Simulation summary

Formula & Symmetry & Case & Method & Remark & Isotropic ²⁵Mg hyperfine coupling a [MHz] & Axial ²⁵Mg hyperfine coupling b (A∥ = a + 2b) [MHz] \\
\hline
aluminum nitride & - & nearest-neighbor Mg$_{Al}$–B$_{Al}$ pair, charge 0, spin 1/2, about Cs symmetry, nucleus: Mg with 4 N at 2.02 to 2.12 Å, part of the defect, 3.08 Å from the atom with the most spin & HSE06 & the isotropic part lacks core polarization & 0.00 & -0.11 \\
magnesium oxide & - & Ga$_{Mg}$, charge 0, spin 1/2, about Oh symmetry, nucleus: Mg with 6 O at 2.10 Å, 5.95 Å from the atom with the most spin, mean of 12 alike & r²SCAN on HSE06 geometries & this charge is never the stable one; the isotropic part lacks core polarization & -1.16 & -0.02 \\
HfO2 & Pca21 & Mg on Hf's site next to Ta on Hf's site, charge 0, spin 1/2, about C1 symmetry, nucleus: Mg with 7 O at 2.10 to 2.44 Å, part of the defect, 2.1 Å from the atom with the most spin & r²SCAN on HSE06 geometries & this charge is never the stable one; the electron may be partly the host's own; the isotropic part lacks core polarization & 2.72 & -0.18 \\
carbon & Fd$\bar{3}$m & nearest-neighbor S$_{C}$–Mg$_{C}$ pair, charge +1, spin 1/2, about C3v symmetry, nucleus: Mg with 9 C at 1.82 to 2.24 Å and 1 S at 2.16 Å, part of the defect, 1.82 Å from the atom with the most spin & HSE06 & the isotropic part lacks core polarization & -77.4 & -0.20 \\
germanium & - & Mg$_{Ge}$, at the measured lattice, charge -1, spin 1/2, about Cs symmetry, nucleus: Mg with 4 Ge at 2.51 to 2.57 Å, part of the defect, 2.57 Å from the atom with the most spin & r²SCAN on HSE06 geometries & not fully relaxed; probably depends on the cell's size; sensitive to the k-mesh; the isotropic part lacks core polarization & -0.61 & -1.80 \\
θ-aluminum oxide & - & nearest-neighbor Mg$_{Al}$–Mg$_{Al}$ pair, charge +1, spin 3/2, on the Al site with 4 O at a mean 1.77 Å and the Al site with 6 O at a mean 1.93 Å, about C1 symmetry, nucleus: Mg with 4 O at 1.85 to 1.93 Å, part of the defect, 1.91 Å from the atom with the most spin & HSE06 & the isotropic part lacks core polarization & 3.11 & -0.07 \\
gallium nitride & - & nearest-neighbor Mg$_{Ga}$–Fe$_{Ga}$ pair, charge -1, spin 5/2, about Cs symmetry, nucleus: Mg with 4 N at 2.03 to 2.05 Å, part of the defect, 3.16 Å from the atom with the most spin & PBEsol on HSE06 geometries & the isotropic part lacks core polarization & -0.53 & -0.17 \\
rutile (titanium dioxide) & - & nearest-neighbor v$_{O}$–Mg$_{Ti}$ pair, charge -1, spin 1/2, about C1 symmetry, nucleus: Mg with 5 O at 1.95 to 2.04 Å, part of the defect, 3.38 Å from the atom with the most spin & HSE06 & the isotropic part lacks core polarization & -0.03 & -0.10 \\
ordered Hf$_{0.5}$Zr$_{0.5}$O$_2$ & Pc & nearest-neighbor Mg$_{Hf}$–F$_{O}$ pair, polar orthorhombic phase, Hf and Zr in alternate (001) planes, charge 0, spin 1/2, on the O site with 1 Hf and 2 Zr at a mean 2.11 Å, about C1 symmetry, nucleus: Mg with 6 O at 2.09 to 2.34 Å and 1 F at 2.28 Å, part of the defect, 2.1 Å from the atom with the most spin & r²SCAN on HSE06 geometries & this charge is never the stable one; the isotropic part lacks core polarization & 2.85 & -0.17 \\
4H-silicon carbide & - & nearest-neighbor Mg$_{Si}$–C$_{Si}$ pair, 4H polytype, charge -1, spin 1/2, on the quasi-cubic site of Si and the quasi-cubic site of Si, about C1 symmetry, nucleus: Mg with 4 C at 2.07 to 2.26 Å, part of the defect, 2.26 Å from the atom with the most spin & HSE06 & the isotropic part lacks core polarization & 4.06 & -3.13 \\